First-principles data

compound & space group & system & functional & remark & CBM effective mass [m_e] & experiment \\
\hline
β-GaSe & - & - & DFT-LDA & doubtful & 0.10 & electron mass 0.5 m_e (hexagonal, in the basal plane) \\
KScTi2O6 & Pmm2 & - & PBE+U & - & 1.54 & - \\
Zr3Si3N8 & Pm & - & GLLB-SC & - & 0.75 & - \\
orthorhombic CuTaS$_3$ (copper tantalum sulfide) & Pnma & +2% biaxial strain in (001), no Poisson relaxation & optB88-vdW & - & 1.11 & - \\
cubic N8 Si1 Zr5 & F$\bar{4}$3m & - & SCAN & - & 0.30 & - \\
rutile GeO2 & P42/mnm & - & LAK & - & 0.25 & - \\
InBPSb & R3m & - & PBE+D3(BJ) & - & 0.33 & - \\
As1 P1 S8 Sb2 & - & 2D form & r2SCAN+D4 & - & 0.54 & - \\
orthorhombic PbHg$_4$S$_5$ (lead mercury sulfide) & Imm2 & biaxial ε$_∥$ = -1%, (100) plane & DFT-LDA & - & 0.35 & - \\
monoclinic O6 Si2 Ti1 & C2 & - & LAK & doubtful & 7.70 & - \\
trigonal O4 Si1 Ti1 & P$\bar{3}$m1 & - & DFT (PBEsol) & - & 1.21 & - \\
orthorhombic MgHf$_2$O$_5$ (magnesium hafnium oxide) & Cmcm & - & DFT (PBE) & doubtful & 0.48 & - \\
tetragonal Ba$_2$CaWO$_6$ (barium calcium tungsten oxide) & I4/m & biaxial ε$_∥$ = -1.2%, (110) plane & DFT (PBEsol) & doubtful & 0.80 & - \\
rhombohedral Al4 S1 Se2 Te1 & R3m & - & PBE+D3(BJ) & - & 0.43 & - \\
SnGeSi2O8 & Pmmm & - & SCAN & - & 0.31 & - \\
Ge8S3Se4Te & Pm & - & DFT-LDA & - & 0.23 & - \\